Computed values

Q: What does r2SCAN+U give for HeMn2F6 [C2]?
A: The theoretical density is 3.30 g/cm³ and the total density of states (TDOS) at EF is 0.012 per eV per atom.

Task: estimate the r2SCAN result for Na2SnTaN3 [P63mc].
Answer: theoretical density 6.58 g/cm³, energy above the convex hull of competing phases 36 meV atom⁻¹ and E_coh 4.64 eV atom⁻¹